OH/H-terminated Si(100)-(2×1) (one of each per dimer, all OH on the same side of the row) after replacement of 0.8 OH per nm² by F, recoil ejection of F from the surface, kick along the outward normal to the F atom, which has 1 F-Si bond to the surface and lies 0.59 Å below the highest atom, 1.18 nm² cell at 0 K, one trajectory after a recoil of 6.737 eV / r²SCAN molecular dynamics / E⊥(F) at t = 6.8 fs 5.21 eV / E⊥(F) at t = 14.87 fs 3.44 eV / E⊥(F) at t = 23.87 fs 2.27 eV / E⊥(F) at t = 34.37 fs 1.57 eV / E⊥(F) at t = 49.37 fs 1.13 eV / E⊥(F) at t = 64.37 fs 0.96 eV
rearranged form of fluorinated β-Ga2O3(010), with terminal F and bridging F, recoil ejection of F from the surface, kick along the outward normal to the F atom, which has 1 F-Ga bond to the surface and is outermost, 1.37 nm² cell at 0 K, one trajectory after a recoil of 5.731 eV / r²SCAN molecular dynamics / E⊥(F) at t = 7.49 fs 3.97 eV / E⊥(F) at t = 17.21 fs 2.03 eV / E⊥(F) at t = 31 fs 1.02 eV / E⊥(F) at t = 48.72 fs 0.57 eV / E⊥(F) at t = 69.72 fs 0.39 eV
Si0.5Ge0.5(100)-(2×1), with one H on each dimer atom, then modified (added HF: 1.6 per nm²), recoil ejection of F from the surface, kick along the outward normal to the F atom, which has 1 F-Si bond to the surface and lies 0.23 Å below the highest atom, 1.22 nm² cell at 0 K, one trajectory after a recoil of 7.8 eV / r²SCAN molecular dynamics / E⊥(F) at t = 6.25 fs 6.41 eV / E⊥(F) at t = 13.4 fs 4.53 eV / E⊥(F) at t = 20.38 fs 3.26 eV / E⊥(F) at t = 30.88 fs 2.03 eV / E⊥(F) at t = 42.88 fs 1.38 eV / E⊥(F) at t = 56.38 fs 1.05 eV
F-modified TiN(100) (2.8 F nm⁻² added to the bare surface), recoil ejection of F from the surface, kick along the outward normal to the F atom, which has 1 F-Ti bond to the surface and is outermost, 0.71 nm² cell at 0 K, one trajectory after a recoil of 6.479 eV / r²SCAN molecular dynamics (remark: the fragment may still share charge with the slab where its flight was stopped) / E⊥(F) at t = 6.9 fs 5.16 eV / E⊥(F) at t = 14.91 fs 3.68 eV / E⊥(F) at t = 22.7 fs 2.79 eV / E⊥(F) at t = 33.47 fs 2.14 eV / E⊥(F) at t = 45.47 fs 1.83 eV